First-principles data

When ordered SrSn0.5Si0.5O3 in Fm-3m, #225 is calculated with r2SCAN, averaged at 300 K, the mean hole effective mass m_h* is 1.73 mₑ. When LaSnSbO6 in P312, #149 is calculated with r2SCAN, averaged at 300 K, the mean hole effective mass m_h* is 4.27 mₑ. When Ga2GeSiS2 in P21/m is calculated with a calculation of effective masses (r2SCAN on HSE06's structure, without spin-orbit coupling), the mean hole effective mass m_h* is 0.35 mₑ, the electron density-of-states effective mass is 0.25 mₑ, the lightest principal electron mass is 0.20 mₑ, the electron effective mass in the heaviest direction is 0.45 mₑ, the vertical energy gap from the conduction band edge to the next band up is 0.60 eV and the hole DOS mass is 1.00 mₑ. When NbHTe2 in R3m, #160 is calculated with r2SCAN+rVV10, averaged at 300 K, the mean hole effective mass m_h* is 0.61 mₑ. We ran r2SCAN, averaged at 300 K on Sr2CuZn2P3 in P6_3/mmc, #194 and found that its mean hole effective mass m_h* is 0.381 mₑ. We ran r2SCAN, averaged at 300 K on Na2Pb2O3 in C2/m and found that its mean hole effective mass m_h* is 3.04 mₑ. When Ga3Te4Cl in Cm, #8 is calculated with r2SCAN+rVV10, averaged at 300 K, the mean hole effective mass m_h* is 0.66 mₑ. We ran r2SCAN, averaged at 300 K on InCrS3 in R3c, #161 and found that its mean hole effective mass m_h* is 2.18 mₑ.